Computed values

According to DD-PBE0 on HSE06 geometries, a substitutional beryllium impurity at the aluminum site (Be_{Al}) in α-aluminum(III) oxide (space group R-3c) (charge +1, spin 1, about C1 symmetry, nucleus: O with 4 Al at 1.87 to 2.03 Å, 2.48 Å from the atom with the most spin) has an isotropic ¹⁷O hyperfine coupling a of -9.27 MHz, an axial ¹⁷O hyperfine coupling b (A∥ = a + 2b) of -9.20 MHz, a quadrupole coupling eQVzz/h of ¹⁷O of -1.01 MHz and a net spin on the atom (in its Voronoi cell) of 0.101 electrons.